Formula; Space group; Case; Method; Remark; Result; expt.
Nb3Si2; No. 127; -; r²SCAN+SOC; -; density of states within about 0.4 eV of the Fermi level 0.541 states/eV per atom; -
CuMo; No. 123; (110) face, t_film = 5.4 Å; DFT (LDA); -; work function 4.71 eV; -
CsPO2H2; Pnma; N substituting for P, 1 in 8; DFT-HSE06; -; "lattice constant a 8.662 Å; lattice constant b 6.630 Å; lattice constant c 8.122 Å; mean distance from the doped site to its 4 nearest neighbours 1.193 Å; change in volume per atom -1.067 %"; -
ordered Hg0.8Zn0.2S; No. 119; -; DFT-PBEsol; -; formation energy -0.30 eV/atom; -
Co3Ru; No. 164; (10-10) face, t_film = 11.1 Å; DFT-r2SCAN; -; magnetic moment 1.37 μB/atom; -
Mg2ScBiO6; R3; Sb substituting for Bi, 1 in 4; DFT-HSE06; -; "calculated widest gap near the Fermi level 3.704 eV; calculated gap between filled and empty levels 3.704 eV"; -
La4RuIr; Cmmm; -; OFR2; doubtful: it includes the strain energy of another functional's geometry; formation energy -0.46 eV/atom; -
UBi2O6; P-3m1; -; DFT-HSE06; -; "lattice constant a 3.894 Å; lattice constant c 9.400 Å; density 10.12 g/cm³; mean distance to the nearest neighbour 2.187 Å; shortest distance between two atoms 1.951 Å"; -
HgS; Pmn21; (100) surface, 15.3 Å film; DFT-r2SCAN; -; ionization potential 5.68 eV; HgS (phase not stated): ionisation energy = 5.9 eV (photoelectric threshold)
HfCo2Si2; No. 139; point defect Ir_{Hf}, 1/5 substitution; DFT-r2SCAN; -; substitution energy 3.47 eV; -
TiGeO4; -; (100) slab, ~9 Å thick, indexed on the ordered crystal's axes, outermost Ti replaced by Hf; HSE12s+SOC; -; electron affinity 3.25 eV; -
ZnNi5Sc4; No. 123; (110) face, t_film = 8.8 Å; HSEsol; doubtful: it includes the strain energy of another functional's geometry; surface energy 1.42 J/m2; -